Computed values

Calculations on Mn$_3$Rh$_4$Sn in #139 with DFT-r2SCAN yield a ħω_p of 4.09 eV, an rms Fermi velocity ⟨v_F²⟩^(1/2) of 4.52 ×10⁵ m/s, a ρ$_0$ × λ of 15.8 ×10⁻¹⁶ Ω m², a minimum plasma frequency of 3.97 eV, a maximum Drude plasma frequency of 4.15 eV and a ρλ product along the best axis of 15.7 ×10⁻¹⁶ Ω m².

Calculations on IrCu$_7$Zn$_3$ in #8 with DFT-r2SCAN yield a ħω_p of 4.39 eV, an rms Fermi velocity ⟨v_F²⟩^(1/2) of 5.31 ×10⁵ m/s, a ρ$_0$ × λ of 14.4 ×10⁻¹⁶ Ω m², a minimum plasma frequency of 3.54 eV, a maximum Drude plasma frequency of 5.22 eV and a ρλ product along the best axis of 10.5 ×10⁻¹⁶ Ω m².

Calculations on RuNiBa2O6 in Fm-3m with r2SCAN+U yield a ħω_p of 1.26 eV, an rms Fermi velocity ⟨v_F²⟩^(1/2) of 1.01 ×10⁵ m/s, a ρ$_0$ × λ of 34.1 ×10⁻¹⁶ Ω m² and a degree of spin polarization of the current of 100 %.

Calculations on Nd3Bi7 in Immm with r2SCAN+rVV10 yield a ħω_p of 2.95 eV, an rms Fermi velocity ⟨v_F²⟩^(1/2) of 4.52 ×10⁵ m/s, a ρ$_0$ × λ of 29.7 ×10⁻¹⁶ Ω m², a minimum plasma frequency of 2.24 eV, a maximum Drude plasma frequency of 3.48 eV and a ρλ product along the best axis of 22.3 ×10⁻¹⁶ Ω m².

Calculations on IrGe$_{13}$Si$_{17}$P in #6 with DFT-r2SCAN yield a ħω_p of 1.23 eV, an rms Fermi velocity ⟨v_F²⟩^(1/2) of 3.94 ×10⁵ m/s, a ρ$_0$ × λ of 142 ×10⁻¹⁶ Ω m², a minimum plasma frequency of 0.11 eV, a maximum Drude plasma frequency of 1.97 eV and a ρλ product along the best axis of 60.5 ×10⁻¹⁶ Ω m².

Calculations on Ca6Mg2Rh in Fm-3m with DFT-r2SCAN yield a ħω_p of 3.46 eV, an rms Fermi velocity ⟨v_F²⟩^(1/2) of 4.91 ×10⁵ m/s and a ρ$_0$ × λ of 21.5 ×10⁻¹⁶ Ω m².

With DFT-r2SCAN, we obtain for Ca$_2$LaPt in #62 a ħω_p of 1.79 eV, an rms Fermi velocity ⟨v_F²⟩^(1/2) of 2.09 ×10⁵ m/s, a ρ$_0$ × λ of 34.7 ×10⁻¹⁶ Ω m², a minimum plasma frequency of 1.60 eV, a maximum Drude plasma frequency of 1.98 eV and a ρλ product along the best axis of 27.7 ×10⁻¹⁶ Ω m².

Calculations on CaNi$_5$Ge$_3$ in #127 with DFT-r2SCAN yield a ħω_p of 2.91 eV, an rms Fermi velocity ⟨v_F²⟩^(1/2) of 3.23 ×10⁵ m/s, a ρ$_0$ × λ of 20.3 ×10⁻¹⁶ Ω m², a minimum plasma frequency of 1.71 eV, a maximum Drude plasma frequency of 3.36 eV and a ρλ product along the best axis of 15.7 ×10⁻¹⁶ Ω m².

With DFT-r2SCAN, we obtain for Nb$_5$Si in #65 a ħω_p of 3.65 eV, an rms Fermi velocity ⟨v_F²⟩^(1/2) of 3.49 ×10⁵ m/s, a ρ$_0$ × λ of 14.2 ×10⁻¹⁶ Ω m², a minimum plasma frequency of 3.32 eV, a maximum Drude plasma frequency of 4.22 eV and a ρλ product along the best axis of 11.2 ×10⁻¹⁶ Ω m².

Calculations on Fe$_3$Ni$_3$Ir$_2$ in #71 with DFT-r2SCAN yield a ħω_p of 3.77 eV, an rms Fermi velocity ⟨v_F²⟩^(1/2) of 2.68 ×10⁵ m/s, a ρ$_0$ × λ of 10.6 ×10⁻¹⁶ Ω m², a minimum plasma frequency of 1.89 eV, a maximum Drude plasma frequency of 4.45 eV and a ρλ product along the best axis of 7.74 ×10⁻¹⁶ Ω m².

With r2SCAN+rVV10, we obtain for K$_4$Np$_3$VS$_8$ in #166 a ħω_p of 1.04 eV, an rms Fermi velocity ⟨v_F²⟩^(1/2) of 2.33 ×10⁵ m/s, a ρ$_0$ × λ of 107 ×10⁻¹⁶ Ω m², a minimum plasma frequency of 0.05 eV, a maximum Drude plasma frequency of 1.28 eV and a ρλ product along the best axis of 71.2 ×10⁻¹⁶ Ω m².

Calculations on PaHg in #187 with DFT-r2SCAN yield a ħω_p of 5.66 eV, an rms Fermi velocity ⟨v_F²⟩^(1/2) of 4.51 ×10⁵ m/s, a ρ$_0$ × λ of 7.66 ×10⁻¹⁶ Ω m², a minimum plasma frequency of 4.17 eV, a maximum Drude plasma frequency of 6.28 eV and a ρλ product along the best axis of 6.52 ×10⁻¹⁶ Ω m².

With DFT-r2SCAN, we obtain for VFePd$_6$ in #123 a ħω_p of 3.45 eV, an rms Fermi velocity ⟨v_F²⟩^(1/2) of 3.23 ×10⁵ m/s, a ρ$_0$ × λ of 15.5 ×10⁻¹⁶ Ω m², a minimum plasma frequency of 2.08 eV, a maximum Drude plasma frequency of 3.96 eV and a ρλ product along the best axis of 12.0 ×10⁻¹⁶ Ω m².

Calculations on TiPd6Al in P4/mmm with DFT-r2SCAN yield a ħω_p of 3.26 eV, an rms Fermi velocity ⟨v_F²⟩^(1/2) of 3.73 ×10⁵ m/s, a ρ$_0$ × λ of 20.4 ×10⁻¹⁶ Ω m², a minimum plasma frequency of 2.76 eV, a maximum Drude plasma frequency of 3.48 eV and a ρλ product along the best axis of 19.0 ×10⁻¹⁶ Ω m².

With DFT-r2SCAN, we obtain for Cu$_{10}$GaAl$_6$ in #162 a ħω_p of 6.15 eV, an rms Fermi velocity ⟨v_F²⟩^(1/2) of 9.35 ×10⁵ m/s, a ρ$_0$ × λ of 13.1 ×10⁻¹⁶ Ω m², a minimum plasma frequency of 6.08 eV, a maximum Drude plasma frequency of 6.18 eV and a ρλ product along the best axis of 12.7 ×10⁻¹⁶ Ω m².

Calculations on Ni$_2$PtAu in #123 with DFT-r2SCAN yield a ħω_p of 6.05 eV, an rms Fermi velocity ⟨v_F²⟩^(1/2) of 4.50 ×10⁵ m/s, a ρ$_0$ × λ of 8.01 ×10⁻¹⁶ Ω m², a minimum plasma frequency of 5.65 eV, a maximum Drude plasma frequency of 6.24 eV and a ρλ product along the best axis of 7.02 ×10⁻¹⁶ Ω m².